{"compound": "non-crystalline In–Ga–Zn oxide with [In]:[Ga]:[Zn] = 2:1:3", "system": "In atom (bonded to 6 O; 2.79 Å from the defect) at two interstitial H from a split H2 (charge 0; as one H on metal and a hydroxyl; the metals nearest to either H are Zn at 1.7 Å, Zn at 1.8 Å, Zn at 2.2 Å, In at 2.6 Å and In at 2.8 Å)", "method": "r2SCAN", "remark": "not checked against measurements; a learned potential made the glass; with the core hole its sign may differ", "initial-state contribution to the In 1s binding energy shift from the average over In atoms in the defect-free film [eV]": 0.12, "change in the atom's initial-state In 1s binding energy on introducing the defect [eV]": 0.27}
{"compound": "h-BN", "system": "N–N defect pair (NB–NB), at the measured lattice, charge 0, atom: B with 3 N at 1.44 to 1.49 Å, 2.5 Å from the defect", "method": "r2SCAN", "B Bader charge q (ground state) [e]": 2.21, "Δq_Bader(B) relative to the pristine bulk [e]": -0.01}